Q: What does r2SCAN give for CrZrSb [Pnma] (uniaxial [010] strain of -0.8%)?
A: The largest spin moment on one atom is 3.442 μB, the energy relative to the unstrained cell is 0.457 meV/atom and the uniaxial stress, positive in tension is -0.943 GPa.

Q: What does r2SCAN give for ScCuSe2 [P3m1]?
A: The hole mass (harmonic mean over directions) is 0.398 m_e, the shear modulus (Hill average) is 31.75 GPa, the Young's modulus (Hill average) is 83.50 GPa, the elastic constant C11 is 127.2 GPa and the elastic constant C12 is 53.14 GPa.

Q: What does EV93 give for MoIr3 [P63/mmc] (-1.5% biaxial strain in the (0001) plane)?
A: The calculated band gap is 0.00 eV.

Task: estimate the r2SCAN result for Pd3Si4 [C2/m] (-1% biaxial strain parallel to (001)) (remark: doubtful).
Answer: energy relative to the unstrained cell 1.534 meV/atom